amorphous HfO2 with 6.7 OH per 100 Å² of surface, reaction [C6H4FN]H* + Hf(NMe2)4 → [C6H4FN]Hf(NMe2)3* + HNMe2 (Hf(NMe2)4 = tetrakis(dimethylamido)hafnium) at a full inhibitor layer of FC6H4NH2 (bound by FC6H4NH2 + OH* → C6H5NF* + H2O; 3.3 per nm²), less one molecule per cell,, at a gas pressure of 10 Pa, in a 1.19 nm² simulation cell / transition-state theory on HSE06-D3(BJ)//r²SCAN+rVV10 (remark: not checked against measurements; one patch of a glass that a learned potential made; other bonds change too; with estimated vibrations) / log10 of the net rate per site in s⁻¹ at 150 °C, ignoring competing reactions -3.7 / log10 of the net rate per site in s⁻¹ at 250 °C, ignoring competing reactions -4.1 / log10 of the net rate per site in s⁻¹ at 350 °C, ignoring competing reactions -4.4
Ru(0001), with a quarter layer of O in hcp hollows (2×2), reaction [C6H6N]* + MoCl5 → Cl* + [C6H6N]MoCl4* at a full inhibitor layer of aniline (bound by aniline → C6H6N* + ½ H2; 4.0 per nm²), 1.76 nm² cell, gas at 10 Pa / transition-state theory on rev-vdW-DF2//r²SCAN+rVV10 (remark: not checked against measurements; an unconfirmed saddle; each molecule is taken to wait as the bound ion; the adsorbed precursor is ionized, so this holds only at about one per cell; the product can fall back, so it assumes a further step that takes 1 s; with estimated vibrations) / log10 of the net rate per site in s⁻¹ at 250 °C, ignoring competing reactions -12.9 / log10 of the net rate per site in s⁻¹ at 400 °C, ignoring competing reactions -10.3 / log10 of the net rate per site in s⁻¹ at 550 °C, ignoring competing reactions -8.9
amorphous Al2O3 with 7.2 OH per 100 Å² of surface, GaCl3 adsorbed on a full inhibitor layer of aniline (bound by aniline + OH* → C6H6N* + H2O; 4.5 per nm²), less one molecule per cell,, at a gas pressure of 10 Pa, in a 1.11 nm² simulation cell / transition-state theory on r²SCAN+rVV10 (remark: not checked against measurements; it binds more strongly between the inhibitors; one patch of a glass that a learned potential made; rates may be too high at low temperature; the slab has a lower form; with estimated vibrations) / log10 θ_mol,eq (fractional, non-reactive) at 250 °C -2.0
bare c-TaN(100) (distorted), reaction Ru(EtCp)(NC4H4) → Ru(EtCp)* + NC4H4* (Ru(EtCp)(NC4H4) = (ethylcyclopentadienyl)(pyrrolyl)ruthenium), 1.54 nm² surface unit cell / optB88-vdW//r²SCAN+rVV10 (remark: r2SCAN+rVV10 missed its lab check on barriers; a higher saddle may lie on the way; a structure isn't fully relaxed; its electronic state is in doubt; the ideal slab's distortion is peculiar to this cell) / saddle-point energy relative to the isolated reactants -2.77 eV
clean Co(0001) surface, reaction HfCp2Cl2 → C10H9Cl2Hf* + H* (by C-H scission; HfCp2Cl2 = dichlorobis(cyclopentadienyl)hafnium), 0.84 nm² surface unit cell / rev-vdW-DF2//r²SCAN+rVV10 (remark: r2SCAN+rVV10 missed its lab check on barriers) / saddle-point energy relative to the isolated reactants -0.82 eV
clean Cu(110) surface, reaction Ru(EtCp)2 → C14H17Ru* + H* (by C-H scission; Ru(EtCp)2 = bis(ethylcyclopentadienyl)ruthenium) at a full inhibitor layer of (dimethylamino)trimethylsilane (bound by SiMe3(NMe2) → SiC5H14N* + ½ H2; 1.9 per nm²), at a gas pressure of 10 Pa, in a 1.08 nm² simulation cell / transition-state theory on optB88-vdW//r²SCAN+rVV10 (remark: not checked against measurements; with estimated vibrations) / Arrhenius activation energy for reaction from the adsorbed state (250 °C) 1.92 eV / log k (base 10, k in s⁻¹) for the surface reaction from the adsorbed state at 250 °C -4.9 / log kb (base 10, backward reaction, s⁻¹) at 250 °C 4.8 / log10 γ (γ = reaction probability per collision) at 250 °C -14.6
clean W(110) surface, reaction Si(OH)(OtBu)3 → Si(OtBu)3* + OH* (Si(OH)(OtBu)3 = tris(tert-butoxy)(hydroxy)silane) at a full inhibitor layer of (dimethylamino)trimethylsilane (bound by SiMe3(NMe2) → SiC5H14N* + ½ H2; 2.0 per nm²), 1.48 nm² surface unit cell / optB88-vdW//r²SCAN+rVV10 (remark: not checked against measurements; an unconfirmed saddle; its electronic state is in doubt) / saddle-point energy relative to the isolated reactants 2.08 eV / activation energy from the adsorbed state 3.21 eV / change in transition-state energy on inhibition, inhibited minus uninhibited, most favourable site on each surface 3.66 eV
bare (100) face of TiN, reaction [C5HF6O2]* + MoO2Cl2 → Cl* + [C5HF6O2]MoO2Cl* at a full inhibitor layer of hexafluoroacetylacetone (enol) (bound by Hhfac → C5HO2F6* + ½ H2; 2.8 per nm²), less one molecule per cell,, 1.78 nm² surface unit cell / r²SCAN+rVV10 (remark: not checked against measurements; in the adsorbed product the ligand only bridges to the surface; its electronic state is in doubt; other bonds change too) / adsorbed-product state energy with respect to the isolated reactants -4.30 eV
clean Mo(110) surface, reaction [C4H9S]* + AlCl3 → Cl* + [C4H9S]AlCl2 at a full inhibitor layer of butanethiol (bound by BuSH → C4H9S* + ½ H2; 5.9 per nm²), 1.54 nm² surface unit cell / r²SCAN+rVV10 (remark: not checked against measurements; from a constrained structure, not a true saddle; the products lie above the transition state; the top may be a constrained point on the way into the layer) / saddle-point energy relative to the isolated reactants 1.74 eV
H/Si0.5Ge0.5(100)-(2×1) (two H per dimer, one on each atom), reaction Ge-H* + B2H6 → Ge-B2H5* + H2, 1.22 nm² surface unit cell / rev-vdW-DF2//r²SCAN+rVV10 (remark: not checked against measurements; one random arrangement of the alloy; other bonds change too) / adsorbed-product state energy with respect to the isolated reactants -0.09 eV / reaction energy including product desorption, relative to the separated reactants -0.04 eV / desorption energy of the gaseous by-product 0.05 eV
methylated amorphous SiO2 with 2.8 × 10¹⁴ Si-CH3/cm² and 1.4 × 10¹⁴ OH/cm² (SiOCH model), reaction O-H* + Si(OH)(OtBu)3 → O-Si(OH)(OtBu)2* + tBuOH (Si(OH)(OtBu)3 = tris(tert-butoxy)(hydroxy)silane) at a full inhibitor layer of (dimethylamino)trimethylsilane (bound by SiMe3(NMe2) + H* → SiC3H9* + C2H7N; 0.7 per nm²), 1.45 nm² surface unit cell / ωB97M-V//r²SCAN+rVV10 (remark: not checked against measurements; one patch of a glass that a learned potential made; the slab may have a lower form) / saddle-point energy relative to the isolated reactants 0.99 eV / activation energy from the adsorbed state 2.03 eV / change in transition-state energy on inhibition, inhibited minus uninhibited, most favourable site on each surface 0.95 eV / adsorbed-product state energy with respect to the isolated reactants -0.50 eV / reaction energy including product desorption, relative to the separated reactants -0.04 eV
(NH2 + H)/Si(100)-(2×1) (1 NH2 and 1 H per dimer, all NH2 on the same side of the row), MoO2Cl2 adsorbed on a full inhibitor layer of butanethiol (bound by BuSH + NH2* → C4H9S* + NH3; 3.4 per nm²), 1.18 nm² surface unit cell / transition-state theory on HSE06-D3(BJ)//r²SCAN+rVV10 (remark: not checked against measurements; with estimated vibrations) / log10 of the molecular desorption rate constant in s⁻¹ at 250 °C 12.9
amorphous MoO3 with 4.1 OH per nm² (a model of molybdenum's native oxide), reaction Ru(tmm)(CO)3 → Ru(tmm)(CO)2* + CO (Ru(tmm)(CO)3 = tricarbonyl(trimethylenemethane)ruthenium) at a full inhibitor layer of butylphosphonic acid (bound by BuPO3H2 + OH* → PC4H10O3* + H2O; 3.4 per nm²), 1.46 nm² cell / HSE06-D3(BJ)//r²SCAN+rVV10 (remark: not checked against measurements; a structure isn't fully relaxed; one patch of a glass that a learned potential made) / reaction energy including product desorption, relative to the separated reactants 1.32 eV
amorphous InGaZnO4 with 6.9 OH per 100 Å² of surface, reaction O-[C3H9Si]* + HfCl4 → O-HfCl3* + [C3H9Si]Cl at a full inhibitor layer of (dimethylamino)trimethylsilane (bound by SiMe3(NMe2) + H* → SiC3H9* + C2H7N; 3.4 per nm²), less one molecule per cell,, at a gas pressure of 10 Pa, in a 1.16 nm² simulation cell / transition-state theory on HSE06-D3(BJ)//r²SCAN+rVV10 (remark: not checked against measurements; one patch of a glass that a learned potential made; the slab has a lower form; with estimated vibrations) / log k (base 10, k in s⁻¹) for the surface reaction from the adsorbed state at 250 °C 0.5